DFT results

## Sb2OTe2 (P4/nmm)
HSE06+D3 results
volume per atom: 24.6 A^3/atom

## lithium dysprosium oxide (LiDyO2) (Pnma)
r2SCAN0 results
remark: 4f moments left out
net spin moment: 0.00 μB/atom

## BiScO4 (I41md)
r2SCAN meta-GGA results
shear modulus G: 75 GPa
E-modulus: 196 GPa

## InTe-II
r2SCAN+rVV10 results
reflectance difference between polarizations at 633 nm: 0 points
mean imaginary relative permittivity ε″ due to interband transitions in the 800–2500 nm range: 0.0
mean absorption cross section per unit volume of a small sphere in water at wavelengths from 700 to 1350 nm: 16.3 μm² per μm³
mean absorption cross section per unit volume of a small sphere in water at wavelengths from 400 to 700 nm: 10.1 μm² per μm³

## PdSn intermetallic (P6_3/mmc)
r2SCAN meta-GGA results
compression modulus: 118 GPa

## copper magnesium iron oxide (Cu3MgFe2O8) (C2/m), temperature: 300
Boltzmann equation in the hybrid HSE06 results
average fractional linewidth Γ/ω at T = 300 K from the HSE06 phonon BTE: 0.88 %
ratio of coherences' conductivity κC to total lattice thermal conductivity at 300 K (Boltzmann equation, HSE06): 1.42 %

## barium gold indium oxide (Ba2AuInO4) (P4/mmm)
G0W0 with spin-orbit coupling results
calculated bandgap: 3.26 eV

## gallium aluminum nitride (GaAl2N3) (Cm)
G₀W₀@r2SCAN (with r2SCAN's spin-orbit coupling added) results
calculated spin-orbit-corrected G0W0 minimum direct gap: 5.22 eV
calculated direct QP gap minus fundamental QP gap (G_0W_0, SOC included): 0.00 eV

## barium tantalum oxide (Ba3Ta2O8) (R-3m), gap: HSE06, wavelength: 420, thickness: 500
r2SCAN with independent particles and HSE06's gap results
spread in the absorption edge across light polarizations: 0.15 eV
optical absorption coefficient α at 420 nm: 0.00 per μm
photovoltaic efficiency limit for an absorber thickness of 500 nm: 0.0 %
electronic contribution to the relative permittivity at the independent-particle level: 3.53
Abbe number (νd): 44.7

## radium titanium oxide (RaTiO3) (Amm2)
DD-r2SCANH with spin-orbit coupling results
smallest vertical gap relative to the band gap Eg, both from DD-r2SCANH: 0.31 eV

## zirconium tin selenide (ZrSnSe4) (P-3m1), temperature: 300
r2SCAN+rVV10 results
lattice contribution to the thermal conductivity at 300 K, maximized over direction (Boltzmann equation, r2SCAN functional): 9.92 W/(m K)
isotopically pure average lattice thermal conductivity at 300 K (r2SCAN, BTE): 7.18 W/(m K)
4-phonon to total scattering rate ratio for heat-carrying modes (phonon BTE, r2SCAN, 300 K): 5.5 %
phonon MFP at 50% of cumulative κL at 300 K from the Boltzmann transport equation with r2SCAN: 40.0 nm
κ_lat along the a axis at 300 K from the phonon Boltzmann equation in r2SCAN: 9.92 W/(m K)
b-axis lattice thermal conductivity at 300 K from the Boltzmann transport equation with r2SCAN: 9.92 W/(m K)

## bismuth titanium niobium oxide (BiTiNbO6) (Pna2_1)
r2SCAN+rVV10 results
net spin moment: 0.00 μB/atom